Calculated properties

formula	case	method	remark	A_iso(⁶⁹Ga) [MHz]	dipolar hyperfine coupling T(⁶⁹Ga) (A∥ = A_iso + 2T) [MHz]
alpha-GaN	B_{Ga}-Fe_{Ga} complex, charge +1, spin 3, about C1 symmetry, nucleus: Ga with 4 N at 1.95 to 1.96 Å, 3.23 Å from the atom with the most spin	PBEsol on HSE06 geometries	a state with opposed spins is lower; not HSE06's ground state; the isotropic part lacks core polarization	8.56	1.07